amorphous InGaZnO4, Zn atom (bonded to 4 O; 3.85 Å from the defect) at an O vacancy holding one H (charge -1; as H on metal; the missing O was bonded to 3 In and 1 Zn; nearest metals In at 2.1 Å, Zn at 2.3 Å, In at 2.5 Å, In at 2.8 Å and Ga at 3.0 Å) by LAK on r²SCAN geometries (remark: such values missed their lab check; a learned potential made the glass; it may ionize in a larger cell; metals trap two of the electrons, and in HSE06 such forms are almost never as stable as charge +1; includes a lasting rearrangement of the glass) => ⁶⁷Zn NQCC (C_Q) -25.6 MHz